Computed values

r²SCAN gives PbSn₂CdTe₄ (space group Pmm2, #25) a density of 6.938 g/cm³, a mean distance to the nearest neighbour of 3.120 Å, a lattice constant a of 4.486 Å, a lattice constant b of 6.366 Å, a lattice constant c of 8.947 Å and a mean distance from the Cd site to its 2 nearest neighbours of 3.048 Å.